DFT results

| crystal | space group | theory | B$_0$ [GPa] |
|---|---|---|---|
| ordered CdTe$_{0.0625}$S$_{0.9375}$ | #229 | r2SCAN+rVV10 | 84 |
| Th$_2$Si$_3$S | #63 | DFT-LDA | 115 |